crystal; symmetry; case; method; remark; substitution energy E_sub [eV]
monoclinic MgCd2ZnTe4; C2, no. 5; I replacing Te (site 1 of 5), 1 out of 16; DFT-PBEsol; doubtful: it relaxed to a cell whose proportions differ from the given one's by over 8%; 0.8
Cd3Hg3S4Se2; P3m1; I substituting for Se (next to 4 Cd), 1 in 6; DFT (LDA); doubtful: it includes the strain energy of another functional's geometry; 0.4
tetragonal Ni5SnGe; P4/mmm, no. 123; Si replacing Ge, 1 out of 4; N12; -; -0.7
ZrGeO4; I41/a; Re substituting for Ge, 1 in 8; WC; doubtful: it includes the strain energy of another functional's geometry; 2.7
L12 Fe3Pt; -; Li replacing Fe, 1 out of 24; PET-OMat-S (machine-learned potential); -; -0.1
high-pressure delta-V2O5; -; Mo replacing vanadium, 1 out of 12; DFT-PBEsol; doubtful; 0.9
trigonal HfZr3Al2C2; P3m1, no. 156; F replacing C (next to 6 Zr), 1 out of 8; SevenNet-l3i5 (machine-learned potential); -; -2.2
Ga4AsSb3; P-4m2; Pb substituting for Ga (next to 2 As and 2 Sb), 1 in 16; DFT-PBEsol; doubtful; 1.1
trigonal Pd25Ge9; P-3, no. 147; Sb replacing Ge (8-fold site), 1 out of 9; hybrid DFT (HSE06); -; 0.1
monoclinic CdGePAs; C2, no. 5; Al replacing Ge, 1 out of 10; DFT (LDA); doubtful: it includes the strain energy of another functional's geometry; -0.5
Sn7Ge2Si5; R3m; As substituting for Ge (next to 1 Si and 3 Sn), 1 in 6; rev-vdW-DF2; doubtful: it includes the strain energy of another functional's geometry; 0.4
Ca2TaPt3Ge4; C222; Al substituting for Ge (site 3 of 3), 1 in 12; optB88-vdW; doubtful: it includes the strain energy of another functional's geometry; 0.3
tetragonal SrCa2Cu2; P4/mbm, no. 127; K replacing Sr, 1 out of 6; DFT-PBEsol; -; 0.8
SrScAg2; P4/mmm; In substituting for Ag, 1 in 16; MACE-MPA-0 (machine-learned potential); -; -0.3
tetragonal Nb2MoSi2; P4/mbm, no. 127; Cr replacing Mo, 1 out of 6; vdW-DF; doubtful: it includes the strain energy of another functional's geometry; 0.3
monoclinic ScInTe3; Cc, no. 9; Mn replacing Sc, 1 out of 6; PET-OMat-S (machine-learned potential); doubtful: it includes the strain energy of another functional's geometry; 3.0